Calculated properties

r2SCAN+rVV10 predicts that the (201) surface plane of Sc8Co2Ru [C2/m] (ISPIN = 1) has an electron work function of 3.02 eV.
r²SCAN predicts that In2GaAlO6 [P-6m2] has a total magnetic moment per atom of 0.00 μB/atom.
RPBE predicts that the (0001) surface of TiNb2S6 [P3m1] has an adsorption energy of CO calculated with the RPBE functional of -0.03 eV, an adsorption energy of COOH calculated with the RPBE functional of -0.06 eV and an E_ads(CO) − E_ads(COOH) (RPBE) of 0.03 eV.
r²SCAN gives ZrRu2B2 [Fddd] a ΔE_f of -0.49 eV/atom.